{"formula": "(100) Rb2RuCl4Br2 surface", "sg": "#139", "case": "14.2 Å slab", "xc": "DFT (LDA)", "work function [eV]": 5.98}
{"formula": "(110) MnNi2Al3 surface", "sg": "#123", "case": "5.9 Å slab", "xc": "DFT-PBEsol", "work function [eV]": 4.78}